HSE predicts that a (101) slab of tetragonal Cu1 Nb2 [I4/mcm, no. 140] (13.3 Å thick) (remark: doubtful: it includes the strain energy of another functional's geometry) has a surface formation energy of 2.4 J m-2.

r²SCAN predicts that a (110) slab of rock-salt radium oxide (10.0 Å thick) has a surface formation energy of 0.8 J m-2.

HSE gives a (110) slab of tetragonal As1 Sc4 Se4 [I4/m, no. 87] (18.0 Å thick) (remark: doubtful: it includes the strain energy of another functional's geometry) a surface formation energy of 0.9 J m-2.

SevenNet-l3i5 (machine-learned potential) predicts that a (100) slab of tetragonal O6 Sc1 Ta1 Zr1 [P42nm, no. 102] (9.6 Å thick) has a surface formation energy of 1.0 J m-2.

r2SCAN+rVV10 predicts that the (100) surface of LaCoGe3 [I4mm] (8.6 Å film) has a surface formation energy of 1.3 J m-2.

GGA-PBEsol predicts that a (100) slab of orthorhombic Mn1 Ti1 V2 [Immm, no. 71] (8.8 Å thick) has a surface formation energy of 2.9 J m-2.

EAM (force field) gives a (11-20) slab of trigonal Mo1 Ta2 Ti6 [P-3, no. 147] (15.7 Å thick) (remark: doubtful) a surface formation energy of 1.6 J m-2.

MACE-MPA-0 (machine-learned potential) gives the (11-20) surface of Hf4C3 [R-3m] (8.2 Å film) a surface formation energy of 2.7 J m-2.

GGA-PBEsol gives a (110) slab of monoclinic F8 Ni1 Y2 [C2/m, no. 12] (16.5 Å thick) a surface formation energy of 1.0 J m-2.

HSE gives a (110) slab of tetragonal La2 Sc1 Zn1 [P4mm, no. 99] (7.5 Å thick) (remark: doubtful: it includes the strain energy of another functional's geometry) a surface formation energy of 0.8 J m-2.

r²SCAN gives a (100) slab of tetragonal Fe1 Ru2 V5 [I4/mmm, no. 139] (8.3 Å thick) a surface formation energy of 3.0 J m-2.

GGA-PBEsol predicts that a (0001) slab of hexagonal lanthanum bromide (11.1 Å thick) has a surface formation energy of 0.3 J m-2.

GGA-PBEsol predicts that a (010) slab of orthorhombic Ir1 La2 Mg4 Rh1 [Amm2, no. 38] (4.1 Å thick) has a surface formation energy of 0.8 J m-2.

r²SCAN predicts that a (110) slab of cubic In1 Ni1 Sb1 [F-43m, no. 216] (4.4 Å thick) has a surface formation energy of 0.7 J m-2.

GGA-PBEsol predicts that a (110) slab of orthorhombic As2 Ca2 Cd1 [Cmc21, no. 36] (12.4 Å thick) has a surface formation energy of 1.0 J m-2.

r2SCAN+SOC gives a (001) slab of beta-Mn-type Mo3Al2C (5.1 Å thick) (remark: doubtful: it includes the strain energy of another functional's geometry) a surface formation energy of 2.6 J m-2.

HISS+SOC predicts that a (100) slab of tetragonal Ag4 Sr1 [I4/mmm, no. 139] (4.3 Å thick) (remark: doubtful: it includes the strain energy of another functional's geometry) has a surface formation energy of 0.6 J m-2.

GGA-PBEsol gives a (100) slab of orthorhombic Br1 I2 Li3 [Imm2, no. 44] (10.9 Å thick) a surface formation energy of 0.2 J m-2.

GGA-PBEsol predicts that a (100) slab of monoclinic Au2 Pd1 Zn6 [C2/m, no. 12] (12.5 Å thick) has a surface formation energy of 1.3 J m-2.

GGA-PBEsol gives the (001) surface of EuMoO4 [I41/a] (5.8 Å film) a surface formation energy of 0.5 J m-2.

vdW-DF2 gives a (100) slab of tetragonal As2 Ga1 In2 Sb1 [I-4m2, no. 119] (10.7 Å thick) (remark: doubtful: it includes the strain energy of another functional's geometry) a surface formation energy of 0.4 J m-2.

r²SCAN gives a (11-20) slab of trigonal F6 In1 Mo1 Zn1 [P312, no. 149] (11.0 Å thick) a surface formation energy of 0.5 J m-2.

WC gives a (10-10) slab of hexagonal Ag1 Al1 Ga3 [P63mc, no. 186] (10.2 Å thick) (remark: doubtful: it includes the strain energy of another functional's geometry) a surface formation energy of 0.8 J m-2.

HSE predicts that a (100) slab of distorted perovskite strontium hafnium sulfide (3.5 Å thick) has a surface formation energy of 0.9 J m-2.